A Zn atom (neighbours O at 1.94, 1.97, 1.98, 2.16 and 2.37 Å; nearest metal Zn at 2.91 Å; 4.36 Å from the defect) at an O vacancy holding one H (charge 0; as H on metal; the missing O was bonded to 1 In, 1 Ga and 2 Zn; nearest metals Ga at 1.9 Å, Zn at 2.0 Å, Zn at 2.3 Å, In at 2.8 Å and Ga at 3.6 Å) in a-InGaZnO (In:Ga:Zn = 1:3:6) was studied in HSE06 on r2SCAN geometries (remark: not checked against measurements; a learned potential made the glass; it may ionize in a larger cell; the isotropic part lacks core polarization; this form is never the stable one in HSE06), where its ⁶⁷Zn isotropic hf coupling equals 22.0 MHz, its ⁶⁷Zn hyperfine principal value (smallest in magnitude) equals 20.9 MHz, its ⁶⁷Zn HFC tensor principal value of intermediate magnitude equals 21.1 MHz and its principal value of A(⁶⁷Zn) with the largest magnitude equals 24.0 MHz.
A Zn atom (neighbours O at 1.90, 1.94 and 1.99 Å; H at 1.75 Å; nearest metal Zn at 2.83 Å; 1.75 Å from the defect) at an O vacancy holding one H (charge 0; as H on metal; the missing O was bonded to 1 In and 2 Zn; nearest metals Zn at 1.8 Å, Zn at 1.9 Å, In at 2.5 Å, Zn at 2.8 Å and In at 3.0 Å) in amorphous In-Ga-Zn oxide (In:Ga:Zn = 1:1:4) was studied in HSE06 on r2SCAN geometries (remark: not checked against measurements; a learned potential made the glass; the isotropic part lacks core polarization; this form is never the stable one in HSE06), where its ⁶⁷Zn isotropic hf coupling equals 10.5 MHz, its ⁶⁷Zn hyperfine principal value (smallest in magnitude) equals 8.5 MHz, its ⁶⁷Zn HFC tensor principal value of intermediate magnitude equals 10.0 MHz and its principal value of A(⁶⁷Zn) with the largest magnitude equals 13.0 MHz.
Within LAK on r2SCAN geometries, a Zn atom (neighbours O at 1.90, 1.93, 1.95 and 2.36 Å; H at 1.74 Å; nearest metal Ga at 2.96 Å; 1.74 Å from the defect) at an O vacancy holding two H (charge +1; as two H on metals; the missing O was bonded to 2 Ga and 1 Zn; nearest metals Ga at 1.8 Å, Ga at 2.2 Å, Zn at 2.3 Å, Ga at 2.9 Å and Ga at 3.2 Å) in amorphous gallium-zinc oxide (5:1 Ga:Zn) (remark: a learned potential made the glass; the structure isn't a minimum in HSE06; the isotropic part lacks core polarization; this form is never the stable one in HSE06) is found to have a ⁶⁷Zn isotropic hf coupling of -47.5 MHz, a ⁶⁷Zn hyperfine principal value (smallest in magnitude) of -20.8 MHz, a ⁶⁷Zn HFC tensor principal value of intermediate magnitude of -58.0 MHz and a principal value of A(⁶⁷Zn) with the largest magnitude of -63.7 MHz.